Simulation summary

formula  space group  method  result
C15 ZrCo₂  Fd3̄m, cubic  revTPSS  spin magnetic moment of Zr 0.03 Bohr magnetons; spin magnetic moment of Co 0.18 Bohr magnetons
C15 ZrZn₂  Fd3̄m, cubic  PBE0  spin magnetic moment of Zr 0.65 Bohr magnetons
Zr₂Co  I4/mcm, tetragonal  r2SCAN  spin magnetic moment of Zr 0.02 Bohr magnetons; spin magnetic moment of Co 0.54 Bohr magnetons
L12 Zr₃Al  -  BLYP  spin magnetic moment of Zr 0.00 Bohr magnetons
C15b ZrNi₅  -  r2SCANh  spin magnetic moment of Zr 0.20 Bohr magnetons; spin magnetic moment of Ni 0.97 Bohr magnetons